First-principles data

HgIn4P4S (R3m), (11-20) surface, 8.3 Å film by DFT (LDA) → electron affinity (EA) 4.38 eV
RuInO₄, (001) slab, thickness ≈ 8 Å, indices referred to the ordered cell by PBEsol+DMFT (remark: not the ground state) → largest persistent d-electron local moment in the paramagnet 2.373 μB, highest instantaneous on-site magnetic moment of the d electrons 2.691 μB
Ti2Ga (Cmcm), Hf substituting for Ti (next to 6 Ga and 6 Ti), 4.17% Hf by hybrid DFT (HSE06) → electronic DOS in a window of about ±0.4 eV centered on the Fermi energy 0.562 states/eV per atom
monoclinic ordered Ga₀.₄Al₀.₆As(0 1 0) (Cm, no. 8), film 8.0 angstroms in thickness by PET-OMAD-S (machine-learned potential) → surface energy 0.72 J m-2